Calculated properties

HSE06 on r2SCAN geometries gives an In atom (neighbours O at 2.09, 2.09, 2.12, 2.25, 2.37 and 2.63 Å; nearest metal Zn at 3.10 Å; 4.82 Å from the defect) at an O vacancy with one H 2.2 Å away (charge 0; as H on metal; the missing O was bonded to 2 In and 1 Ga; the metals nearest to the vacant site are In at 1.7 Å, Ga at 1.9 Å, In at 2.9 Å, Zn at 3.2 Å and In at 3.4 Å) in amorphous phase of In-Ga-Zn-O with 3:1:1 cation stoichiometry (remark: not checked against measurements; a learned potential made the glass; it may ionize in a larger cell; this method's Ga and In couplings were 30 to 70% too small in two measured radicals; the isotropic part lacks core polarization; this form is never the stable one in HSE06) an isotropic ¹¹⁵In hyperfine coupling of 159 MHz, a principal ¹¹⁵In hyperfine value (smallest in size) of 157 MHz, a principal ¹¹⁵In hyperfine value (middle in size) of 157 MHz and a principal ¹¹⁵In hyperfine value (largest in size) of 164 MHz.
r²SCAN predicts that an In atom (neighbours O at 2.15, 2.15, 2.18, 2.18 and 2.39 Å; H at 1.96 Å; nearest metal Zn at 2.87 Å; 1.96 Å from the defect) at an O vacancy holding one H (charge 0; as H on metal; the missing O was bonded to 4 In; nearest metals In at 1.8 Å, In at 2.4 Å, In at 2.7 Å, In at 2.7 Å and Zn at 3.4 Å) in indium zinc oxide (amorphous, 5 In per 1 Zn) (remark: not checked against measurements; a learned potential made the glass; it may ionize in a larger cell; this method's Ga and In couplings were 30 to 70% too small in two measured radicals; the isotropic part lacks core polarization; this form is never the stable one in HSE06) has an isotropic ¹¹⁵In hyperfine coupling of 52.3 MHz, a principal ¹¹⁵In hyperfine value (smallest in size) of 45.7 MHz, a principal ¹¹⁵In hyperfine value (middle in size) of 46.9 MHz and a principal ¹¹⁵In hyperfine value (largest in size) of 64.2 MHz.